Simulation summary

With DFT-PBEsol, we obtain for a neutral Sb vacancy defect (site 1 of 2) in scandium monoantimonide in P63/mmc (32 atoms per supercell) a mean density of states in a window of roughly ±0.4 eV centred on E_F of 0.399 states/eV per atom.
With optB86b-vdW, we obtain for V3Si2(100) surface in P4/mbm (12.6 Å thick) a work function Φ of 4.63 eV.
Calculations on the (110) surface of TiAuCuIn in F-43m (9.0 Å film) with DFT-r2SCAN yield a surface energy γ of 1.22 J m-2.
Calculations on Ta4Mo(100) surface in I4/m (7.3 Å thick) with DFT-HSE06 yield a work function Φ of 4.06 eV.
Calculations on neutral N at an interstitial site in ScTiP in P4/nmm (48 atoms per supercell) with DFT-r2SCAN yield a maximum atomic displacement in the host lattice of 0.219 Å.
With MACE-MPA-0 (machine-learned potential), we obtain for CaFeSn3 in I4mm (remark: without LO-TO splitting) a highest optical phonon frequency at Γ of 217 1/cm.
With DFT-r2SCAN, we obtain for americium trichloride(0001) surface in P63/m (8.2 Å thick) a maximum site-projected spin moment of 6.109 μ_B.
With rev-vdW-DF2, we obtain for AgGa6 in P4/mmm a mean density of states in a window of roughly ±0.4 eV centred on E_F of 0.365 states/eV per atom.
With PET-OMAD-S+D3(BJ) (machine-learned potential), we obtain for Cd4SeS2Te in Cm an aggregate shear-wave velocity V_S of 1.592 km/s and a Debye temperature Θ_D from the average sound velocity of 178.7 K.
With DFT-PBEsol, we obtain for the (001) surface of La2Sb in P4/nmm (9.0 Å film) a mean density of states in a window of roughly ±0.2 eV centred on E_F of 1.621 states/eV per atom.
With DFT-PBEsol, we obtain for Co3PdNi(001) surface in Cmcm (8.1 Å thick) a magnetic moment of 1.25 μ_B/atom.
With DFT-HSE06, we obtain for Pb incorporated on the Ge sublattice in Sc2GeSe4 in I41/amd (1 of 4 replaced) (remark: doubtful: it includes the strain energy of another functional's geometry) a substitution energy of -0.74 eV.